Computed values

compound  symmetry  system  theory  result
BeO  P42/mnm  +1% biaxial strain in the (100) plane  DFT (r2SCAN)  m<sub>h</sub>* (harmonic average over directions) 1.225 m₀; median ħω of optical transitions 15.03 eV; E<sub>strain</sub> 1.742 meV atom⁻¹; mean in-plane normal stress in the tension-positive convention 4.282 GPa
NbS<sub>2</sub>  P4<sub>2</sub>/mnm  -  DFT (PBEsol)  volume 19.8 A^3/atom